Computed values

Ba2Pt3CuGe4 (C222), Ni substituting for Pt (4-fold site), 1 in 9 by DFT-r2SCAN -> ΔE_sub 1.03 eV
rhombohedral Ag5Al3 (R3m), gallium-on-aluminum substitution (Ga_Al) (site 1 of 3), sublattice concentration 1/12 by DFT-r2SCAN -> ΔE_sub 0.15 eV
monoclinic ordered Cs0.5Rb0.25K0.25CdP (C2/m) by DFT-r2SCAN -> CBM effective mass 0.08 m₀
hexagonal HfNbCS (P-6m2), titanium-on-niobium substitution (Ti_Nb), sublattice concentration 1/8 by MACE-MPA-0 (machine-learned potential) -> ΔE_sub -0.87 eV
orthorhombic Ti2Cu3Al3 (Pmmm), neutral antisite copper on the titanium sublattice (Cu_Ti), cell size N_atoms = 32 by AM05 -> mean density of states in a window of roughly ±0.4 eV centred on EF 0.679 states/eV per atom
monoclinic SnPb4Se5S (C2/m) by DFT-r2SCAN -> atomic volume 29.1 Å3/atom
tetragonal Ir3Si (I4/mcm), rhodium-on-iridium substitution (Rh_Ir) (13-fold site), with 4.17% rhodium by DFT-r2SCAN -> mean density of states in a window of roughly ±0.4 eV centred on EF 0.550 states/eV per atom
A15 V3Ir (Pm-3n), Ge substituting for Ir, 1 in 8 by DFT-HSE06 -> ΔE_sub 1.33 eV
Co2AgCu2Al5 (Cm), neutral Cu interstitial, 30-atom cell by vdW-DF-cx (remark: doubtful: the average over energy may be far from the value at the Fermi level itself, and can even change the other way) -> mean density of states in a window of roughly ±0.4 eV centred on EF 0.393 states/eV per atom
cubic Ba2PtInO6 (Fm-3m), neutral barium monovacancy (V_Ba), 30-atom simulation cell, with respect to the elemental phases by DFT-r2SCAN -> formation energy E_f 9.14 eV
Na2Te3Mo3O16 (C2), neutral O vacancy (site 6 of 8), 24-atom cell by r²SCAN+rVV10 (remark: doubtful: the result may have an error that comes from the set-up or the analysis) -> max. atomic spin moment ms 0.479 μ_B
tetragonal ZrAg2In (P4mm), neutral antisite silver on the indium sublattice (Ag_In), cell size N_atoms = 32 by DFT-PBEsol -> mean density of states in a window of roughly ±0.4 eV centred on EF 0.634 states/eV per atom